Calculated properties

| Compound | Symmetry | System | Functional | Remark | Result |
|---|---|---|---|---|---|
| NiFeBaP₂ | F222, no. 22 | - | r2SCAN meta-GGA | - | transverse elastic wave velocity in the polycrystal 2.865 km s⁻¹; elastic Debye temperature θ_D 357.1 K |
| CaZnSeTe | R3m | - | PBEsol0 | - | mean atomic volume 30.7 Å^3/atom |
| CsAgS3 | C2/c | +2% biaxial strain in the (001) plane, other dimensions held | HSE06 hybrid DFT | - | nearest-neighbor distance averaged over all atoms 2.440 Å; shortest Ag–neighbor distance in the first coordination shell 2.373 Å; d_max from Ag to its first coordination shell 2.373 Å |
| LiRbGeF₆ | P312, no. 149 | - | HSE06+BSE | - | median of the energy distribution of optical transitions 14.00 eV |
| InSbSe2 | P4/mmm | - | HSE06 hybrid DFT | - | mean atomic volume 25.6 Å^3/atom |
| C₅H₆N₂O₄ | P1̄, no. 2 | ε_biax = +2% in the (010) plane | HSE06+D3 | - | a 3.724 Å; lattice parameter b 9.727 Å; unit-cell parameter c 10.39 Å; density 1.589 g/cm^3; nearest-neighbor distance averaged over all atoms 1.105 Å; shortest O–neighbor distance in the first coordination shell 0.989 Å |
| PbMn₃ | Pm3̄m, no. 221 | - | DFT (PBEsol) | not the ground state; without LO-TO splitting | maximum zone-center phonon frequency (no LO-TO splitting) 245 1/cm |
| GePtS₂Te₂ | P3̄m1, no. 164 | - | r2SCAN+rVV10 | - | density 7.426 g/cm^3; nearest-neighbor distance averaged over all atoms 2.620 Å; a 3.852 Å; unit-cell parameter c 10.22 Å; average Pt-site bond length (6 nearest neighbors) 2.660 Å |